Computed values

| Crystal | Symmetry | System | Functional | Remark | Result |
|---|---|---|---|---|---|
| alpha-aluminum oxide | R-3c | iridium at an interstitial site (Ir_i), charge-state-specific ground-state geometry | HSE06 | the same atoms are lower as another defect; the supercell may bias an open shell's anisotropy; not checked against measurements | CTL (+3/+2) referenced to the valence band edge, cell volume changed hydrostatically by -1.5% 4.220 eV; CTL (+3/+2) referenced to the valence band edge, cell volume changed hydrostatically by +1.5% 4.260 eV; CTL (+3/+2) referenced to the valence band edge, -2% in-plane biaxial strain on (001) 4.423 eV; CTL (+3/+2) referenced to the valence band edge, +2% in-plane biaxial strain on (001) 3.868 eV; thermodynamic transition level (+3/+2) relative to the valence band maximum, uniaxial stress along [100] giving -1% strain, energetically preferred orientation 4.250 eV; thermodynamic transition level (+3/+2) relative to the valence band maximum, uniaxial stress along [100] giving +1% strain, energetically preferred orientation 4.146 eV |
| wurtzite GaN | P63mc | S on N's site next to a vacancy of Ga, in its lowest form at each charge | HSE06 | the spin is unsure; its two charges lie on unlike sites or axes; not checked against measurements | CTL (+1/0) referenced to the valence band edge, cell volume changed hydrostatically by -1.5% 1.133 eV; CTL (+1/0) referenced to the valence band edge, cell volume changed hydrostatically by +1.5% 1.172 eV; CTL (+1/0) referenced to the valence band edge, -2% in-plane biaxial strain on (001) 0.913 eV; CTL (+1/0) referenced to the valence band edge, +2% in-plane biaxial strain on (001) 1.274 eV; thermodynamic transition level (+1/0) relative to the valence band maximum, uniaxial stress along [100] giving -1% strain, energetically preferred orientation 1.043 eV; thermodynamic transition level (+1/0) relative to the valence band maximum, uniaxial stress along [100] giving +1% strain, energetically preferred orientation 1.143 eV |
| 4H-silicon carbide | - | scandium–carbon complex (Sc_Si–C_i), charge-state-specific ground-state geometry | HSE06 | not checked against measurements | CTL (+1/0) referenced to the valence band edge, cell volume changed hydrostatically by -1.5% 1.600 eV; CTL (+1/0) referenced to the valence band edge, cell volume changed hydrostatically by +1.5% 1.592 eV; CTL (+1/0) referenced to the valence band edge, -2% in-plane biaxial strain on (001) 1.509 eV; CTL (+1/0) referenced to the valence band edge, +2% in-plane biaxial strain on (001) 1.565 eV; thermodynamic transition level (+1/0) relative to the valence band maximum, uniaxial stress along [100] giving -1% strain, energetically preferred orientation 1.499 eV; thermodynamic transition level (+1/0) relative to the valence band maximum, uniaxial stress along [100] giving +1% strain, energetically preferred orientation 1.561 eV |
| orthorhombic disilicon dinitride oxide (Si2N2O) | Cmc21 | nitrogen–hydrogen complex (N_O–H_i), charge-state-specific ground-state geometry | HSE06 | the pair may not be bound; not checked against measurements | CTL (0/-2) referenced to the valence band edge, cell volume changed hydrostatically by -1.5% 5.561 eV; CTL (0/-2) referenced to the valence band edge, cell volume changed hydrostatically by +1.5% 5.427 eV; CTL (0/-2) referenced to the valence band edge, -2% in-plane biaxial strain on (001) 5.703 eV; CTL (0/-2) referenced to the valence band edge, +2% in-plane biaxial strain on (001) 5.329 eV; Fermi level above EV at which the stable charge state changes between 0 and -2, at -1% strain under uniaxial stress along [100] 5.556 eV; Fermi level above EV at which the stable charge state changes between 0 and -2, at +1% strain under uniaxial stress along [100] 5.420 eV |